Calculated properties

MgZnSe2 in Cm / r²SCAN / shortest Zn–neighbor distance in the first coordination shell 2.447 Å / first-shell Zn bond distance (max.) 2.474 Å